DFT results

According to DFT-r2SCAN, mode I cleavage on (111) in AlAs (aluminium arsenide) in F-43m, cubic (split across an interplanar gap of 2.46 Å, exposing aluminum on one face and arsenic on the opposite face) (remark: not checked against measurements) has a maximum traction under rigid separation of 18.6 GPa and a crack opening at the maximum of the traction–separation curve of 0.65 Å. At the r2SCAN+rVV10 on r2SCAN geometries level, mode I cleavage on (111) in ZnTe (zinc telluride) in F-43m, cubic (split across an interplanar gap of 2.65 Å, exposing zinc on one face and tellurium on the opposite face) (remark: not checked against measurements) shows an ideal cleavage strength (rigid separation, estimated at the opening where the r2SCAN stress peaks) of 10.8 GPa. According to r2SCAN+rVV10 on r2SCAN geometries, cleavage on the (101) plane of BaTiO3 in P4mm (tetragonal perovskite structure, cut between atomic planes 0.05 Å apart, with O outermost on both sides) (remark: not checked against measurements; in r2SCAN the structure is unstable, or nearly so, even before it's strained) has an ideal cleavage strength (rigid separation, estimated at the opening where the r2SCAN stress peaks) of 25.4 GPa. At the DFT-r2SCAN level, mode I cleavage on (100) in BeSe (beryllium selenide) in F-43m, cubic (split across an interplanar gap of 1.29 Å, exposing selenium on one face and beryllium on the opposite face) (remark: not checked against measurements) shows a maximum traction under rigid separation of 33.2 GPa and a crack opening at the maximum of the traction–separation curve of 0.9 Å.